Simulation summary

Compound  Symmetry  Case  Theory  Long-wave refractive index by independent particles  Long-wave birefringence by independent particles
Pb2InBr5  I4/mcm  gap: HSE06, wavelength: 589, thickness: 500  r2SCAN+rVV10 with independent particles and HSE06's gap, at long wavelengths  2.41  0.057